{"formula": "Ru(acac)3 adsorbate on the Al/Ru-terminated RuAl(110) slab", "case": "acac: acetylacetonate", "xc": "rev-vdW-DF2", "longest Ru-O bond length within the adsorbate [Å]": 2.10, "longest C-O bond length within the adsorbate [Å]": 1.42}